When an O atom (bonded to 4 In at 2.10 to 2.26 Å) in a-In-Zn-O (cation ratio In:Zn = 1:1) (defect-free, melt-quenched sample 4) is calculated with HSE06 on r²SCAN geometries (remark: such values missed their lab check; a learned potential made the glass), the ¹⁷O quadrupolar coupling constant C_Q is 2.73 MHz.

We ran r²SCAN+rVV10 on rescaled rev-vdW-DF2 geometries on the Si-terminated NbSi2(10-12) slab with C substituted at one Si site 0.4 Å below the surface (carbon relaxes away from the ideal site) (remark: the same calculation in rev-vdW-DF2 missed its lab check on pure metals) and found that its substitution energy E_subst with CH4 gas minus 2 H2 as the C source and solid Si as the Si sink is 3.08 eV and its energy of segregation from the corresponding site 4.1 Å deep to this site (negative if favorable) is -1.47 eV.

When the point defect Ga_C in cubic diamond (C) (lowest-energy configuration for each charge state) is calculated with hybrid DFT (HSE06), the elastic dipole P at charge -1, Fermi level at the valence band maximum, with Pij = P δij (positive for expansion of the host) is 31.7 eV.

We ran rev-vdW-DF2//r²SCAN+rVV10 on the reaction AsH3 → AsH2* + H* (with the H going to the surface's N, opening one of the surface's Si-N bonds) on amorphous Si3N4 with 4.3 NH2 and 4.3 NH per 100 Å² of surface (1.16 nm² supercell) (remark: not checked against measurements; its edge-sharing tetrahedra may be unusually reactive; one patch of a glass that a learned potential made; the slab has a lower form) and found that its ΔEr for forming the adsorbed products from the non-interacting reactants is -0.11 eV.

When the reaction AlHCl* → AlH* + Cl* on Ru(0001) is calculated with harmonic transition-state theory on rev-vdW-DF2 (remark: this method missed its lab check on barriers), the decadic logarithm of the forward rate coefficient in s⁻¹ at 200 °C is 5.5, the decadic logarithm of the forward rate coefficient in s⁻¹ at 300 °C is 6.6, the decadic logarithm of the forward rate coefficient in s⁻¹ at 400 °C is 7.4 and the common logarithm of the rate constant of the back reaction in s⁻¹ per site, at 300 °C and unit coverages is 9.3.

We ran HSE06 on r²SCAN geometries on an O atom (bonded to 4 In; 3.40 Å from the defect) at an O vacancy (charge 0; the missing O was bonded to 4 In; nearest metals In at 1.6 Å, In at 2.0 Å, In at 2.2 Å, In at 2.6 Å and Ga at 3.7 Å) in amorphous phase of In-Ga-Zn-O with 4:1:1 cation stoichiometry (remark: such values missed their lab check; a learned potential made the glass; it may ionize in a larger cell) and found that its ¹⁷O quadrupolar coupling constant C_Q is -2.87 MHz.

We ran DFT (r2SCAN) on the point defect Cr_Al in YAl3N4 (Cm, #8) (atomically ordered alloy, substitution at the 2a Wyckoff site, 4 neighbouring N atoms, average site–N distance 1.95 Å) and found that its distance between Cr and its nearest neighbor N in the +3 charge state is 1.70 Å, its displacement of Cr from the lattice site in charge state +3 is 0.06 Å, its distance between Cr and its nearest neighbor N in the +2 charge state is 1.75 Å, its displacement of Cr from the lattice site in charge state +2 is 0.05 Å, its distance between Cr and its nearest neighbor N in the +1 charge state is 1.80 Å and its displacement of Cr from the lattice site in charge state +1 is 0.06 Å.

We ran r²SCAN+rVV10//rev-vdW-DF2 on decomposition of adsorbed CNH to adsorbed NH and adsorbed atomic carbon on Si-terminated Mo5Si3(110) (remark: not checked against measurements) and found that its ΔE of reaction with adsorbates at infinite separation is -0.68 eV.

We ran PBEsol on rescaled r²SCAN geometries on a free-standing [2-1-10] nanowire (d = 0.58 nm) of MoP (P-6m2, #187) (periodic Mo3P3 cell of 6 atoms, current parallel to the wire, at 300 K) (remark: not checked against measurements; functionals differ widely on its moments; its moments gain little, and may vanish with more k-points) and found that its ballistic Landauer conductance is 3.93 G₀, its Sharvin conductance per unit cross section GSh/A is 1.15 ×10¹⁵ S/m², its (G_bal/A)/(G_bal/A)_bulk is 1.84 and its CRTA conductivity divided by the bulk value at identical τ is 1.43.

We ran LAK on r²SCAN geometries on a Zn atom (bonded to 3 O and 1 H; to 4 O without the defect; 1.71 Å from the defect) at an O vacancy holding two H (charge 0; as two H on metals; the missing O was bonded to 1 In, 1 Ga and 2 Zn; nearest metals Ga at 1.9 Å, Zn at 2.2 Å, In at 2.4 Å, Zn at 2.5 Å and Ga at 3.5 Å) in non-crystalline InGaZnO4 formed by cooling at 3 kelvin per picosecond (remark: such values missed their lab check; a learned potential made the glass) and found that its ⁶⁷Zn NQCC (C_Q) is 12.6 MHz.

When the point defect Si_Ga in α-Ga2O3 (charge state +1) is calculated with DFT (r2SCAN), the Si off-centering distance d_off is 0.12 Å.

We ran hybrid DFT (HSE06) on the (N_i + Sb_Si) complex in Si (μ_tot(q = +1) = 1 μB, μ_tot(q = 0) = 0 μB) and found that its (1+/0) thermodynamic transition level above the valence band edge is 0.40 eV and its (1+/0) thermodynamic transition level below the conduction band edge is 0.75 eV.